Calculated properties

At the PET-OMat-S (machine-learned potential) level, Al_Mg in cubic perovskite F3KMg in Pm-3m (substitution level 1/7) shows a ΔE_sub of 2.38 eV.
According to r2SCAN, Zn_Ga in GaInSe3 in R32 (substitution level 1/6) has a ΔE_sub of 0.71 eV.
At the r2SCAN+SOC level, S_Se (site 2 of 3) in ordered GaTe0.25Se0.75 in P3m1 (substitution level 1/12) (remark: doubtful: it includes the strain energy of another functional's geometry) shows a ΔE_sub of -0.09 eV.
At the PBEsol level, B_C (site 1 of 2) in CGe2Si3 in Cm (substitution level 1/6) shows a ΔE_sub of -0.96 eV.
At the PBE+D3(BJ) level, Li substituting for Zn (site 2 of 3) in CdZn3O4 in R3m (1 in 12) shows a ΔE_sub of 0.52 eV.
At the r2SCAN level, Pb substituting for Li (site 1 of 2) in Li2NbBiO6 in R3 (1 in 14) shows a ΔE_sub of 1.38 eV.
According to PET-MAD-S 1.6 (machine-learned potential), As substituting for Si in A15 Mo3Si in Pm-3n (1 in 8) has a ΔE_sub of 0.88 eV.
According to LDA, Bi_Si in CrSiTe3 in R-3 (substitution level 1/6) (remark: doubtful: it includes the strain energy of another functional's geometry) has a ΔE_sub of 0.54 eV.
According to PET-OMat-S (machine-learned potential), Cl_Se (next to 3 In) in ordered In0.75Ga0.25Se0.5S0.5 in R3m (substitution level 1/8) (remark: doubtful: it includes the strain energy of another functional's geometry) has a ΔE_sub of -0.21 eV.
According to PBE+D3(BJ), Al_Si in willemite-II N4Si3 (substitution level 1/24) (remark: doubtful: it includes the strain energy of another functional's geometry) has a ΔE_sub of 1.19 eV.
According to PBE+rVV10L, P_Te (site 1 of 2) in CdCu2GeTe4 in C2 ((110)-oriented, in-plane biaxial strain of +0.75%, 1 of 20 sites doped) (remark: doubtful: it includes the strain energy of another functional's geometry) has a ΔE_sub of 0.66 eV.
According to PET-OMat-S (machine-learned potential), Ge_Si (next to 3 Si and 1 Sn) in ordered Sn0.25Si0.75 in R3m (substitution level 1/21) has a ΔE_sub of -0.14 eV.
At the PBEsol level, Pb substituting for In (next to 1 P and 3 Sb) in In2PSb in R3m (1 in 14) shows a ΔE_sub of 1.08 eV.
According to optB88-vdW, P_Se (site 2 of 7) in ordered WS0.25Se1.75 in Pm (substitution level 1/14) (remark: doubtful: it includes the strain energy of another functional's geometry) has a ΔE_sub of 1.01 eV.
At the rVV10 level, Sn_Sb (site 3 of 4) in ordered GeSb2Se0.5Te3.5 in P1 (substitution level 1/8) shows a ΔE_sub of -0.29 eV.
At the MACE-MPA-0+D3(BJ) (machine-learned potential) level, In_Cd (site 1 of 2) in ordered Cd0.5Zn0.5Te in P3m1 (substitution level 1/8) shows a ΔE_sub of 0.36 eV.
At the MACE-MPA-0 (machine-learned potential) level, As_S in InNaS2 in R-3m (substitution level 1/14) shows a ΔE_sub of 1.68 eV.
At the r2SCAN level, B_O (4-fold site) in FKNb4O5 in P4/mmm (substitution level 1/15) shows a ΔE_sub of 7.66 eV.
According to PBE, Sb_Ti in brookite O2Ti in Pbca (substitution level 1/16) (remark: doubtful) has a ΔE_sub of 6.12 eV.
At the r2SCAN level, Hf_Zr in Si2Zr in C2/c (substitution level 1/10) (remark: doubtful: it includes the strain energy of another functional's geometry) shows a ΔE_sub of 0.30 eV.
At the SevenNet-l3i5 (machine-learned potential) level, Na_Zr in C5Ta4Zr in R-3m (substitution level 1/4) shows a ΔE_sub of 4.59 eV.
At the PBE level, C_N (site 2 of 2) in MoN in P31c (substitution level 1/16) (remark: doubtful: it includes the strain energy of another functional's geometry) shows a ΔE_sub of 1.16 eV.
According to MACE-MPA-0 (machine-learned potential), Cl_Se (site 2 of 4) in Cd3Hg3S2Se4 in P3m1 (substitution level 1/12) has a ΔE_sub of -0.48 eV.
At the r2SCAN level, Pb_Mo in ordered W0.5Mo0.5Ge0.5Si1.5 in P4mm (substitution level 1/4) shows a ΔE_sub of 8.03 eV.
According to PBEsol, Ga_Ge in Al3GePd4 in R3 (substitution level 1/4) has a ΔE_sub of -0.79 eV.
At the PET-OMat-S (machine-learned potential) level, W_V in FeN2V in P-4m2 (substitution level 1/8) shows a ΔE_sub of 1.61 eV.
At the r2SCAN level, O_N (site 4 of 4) in N4Sn3 in P31c (substitution level 1/16) shows a ΔE_sub of -2.31 eV.
At the PBEsol level, Sb substituting for Te in cinnabar CdTe in P3121 (1 in 12) (remark: doubtful) shows a ΔE_sub of 1.23 eV.
According to PBEsol, Se substituting for Cl (site 2 of 2) in K4Na4AsPCl2 in Pm (1 in 4) has a ΔE_sub of 0.71 eV.
At the AM05 level, As_Si in ordered Ge0.875Si0.125 in R3 (substitution level 1/4) (remark: doubtful: it includes the strain energy of another functional's geometry) shows a ΔE_sub of 0.01 eV.
At the MACE-MPA-0 (machine-learned potential) level, Al substituting for Cd in CdSnO3 in R32 (1 in 6) shows a ΔE_sub of -3.36 eV.
According to r2SCAN, Sc substituting for Y in YPtSb in F-43m (1 in 8) (remark: doubtful: it includes the strain energy of another functional's geometry) has a ΔE_sub of 0.26 eV.